First-principles data

Al6CuTi [P4/mmm, No. 123] was studied in EAM (force field), where its Hill-averaged shear modulus GH equals 31.54 GPa, its Young's modulus (Voigt–Reuss–Hill average) equals 83.46 GPa, its C11 equals 110.8 GPa, its C12 equals 64.12 GPa, its C13 equals 63.49 GPa and its C33 equals 104.1 GPa.

SiCO2Cl [C2/m] was studied in PBEsol, where its Hill-averaged shear modulus GH equals 1.47 GPa, its Young's modulus (Voigt–Reuss–Hill average) equals 3.52 GPa, its νH equals 0.194, its longitudinal wave speed cL in a polycrystal equals 1.502 km/s and its speed of sound (shear waves, polycrystal) equals 0.925 km/s.

Within SevenNet-0 (machine-learned potential), Cu2MnSiSe4 [Fmm2] is found to have a Hill-averaged shear modulus GH of 15.64 GPa, a Young's modulus (Voigt–Reuss–Hill average) of 43.17 GPa, an ω_max(Γ) of the simulation cell of 367.1 cm-1, a νH of 0.381, a longitudinal wave speed cL in a polycrystal of 4.050 km/s and a speed of sound (shear waves, polycrystal) of 1.778 km/s.

SnLi2K2Se4 [C2/m, No. 12] was studied in PBEsol, where its Hill-averaged shear modulus GH equals 17.56 GPa, its Young's modulus (Voigt–Reuss–Hill average) equals 44.08 GPa, its νH equals 0.255, its longitudinal wave speed cL in a polycrystal equals 3.652 km/s and its speed of sound (shear waves, polycrystal) equals 2.094 km/s.